Computed values

* La2YCu3O6 (C2/m): DFT (LDA) (remark: doubtful) electron effective mass 0.73 m0